First-principles data

| Formula | Functional | Remark | Result |
|---|---|---|---|
| vertical WS2/PtSe2 heterostructure of monolayers | HSE06 with r2SCAN's spin-orbit shift | - | computed Eg(PtSe2) 1.74 eV; computed Eg(WS2) 2.04 eV |
| vertical MoO3/PdS2 heterostructure of monolayers | HSE06 with r2SCAN's spin-orbit shift | unreliable, as it has next to no gap | computed Eg(PdS2) 2.21 eV; computed Eg(MoO3) 3.04 eV |